DFT results

GeSi9Sn2 (P3m1) by PET-MAD-S 1.6 (machine-learned potential) → formation energy from the elements 0.11 eV atom⁻¹
KCu3S2 (P-3m1) by r2SCAN → formation energy from the elements -0.61 eV atom⁻¹
CGaSc2Ti (P4/mmm) by PBEsol → formation energy from the elements -0.68 eV atom⁻¹
S9W2Y2 (P-1) by r2SCAN (remark: doubtful: it includes the strain energy of another functional's geometry) → formation energy from the elements -1.08 eV atom⁻¹